DFT results

monoclinic Li₂PbGeS₃Se [Cm], Cm ordering, 50% unlike pairs by GGA-PBEsol → cell volume per atom 21.1 Å³/atom
tetragonal ScV₂Al₄ [I4/mmm], under 8 GPa pressure by r²SCAN → cell volume per atom 15.0 Å³/atom
tetragonal CuZrF₆ [I4/m] by GGA-PBEsol → cell volume per atom 16.0 Å³/atom
orthorhombic ordered SnS₀.₇₅Se₀.₂₅ [Amm2], under 1.5 GPa pressure by r2SCAN+rVV10 → cell volume per atom 23.7 Å³/atom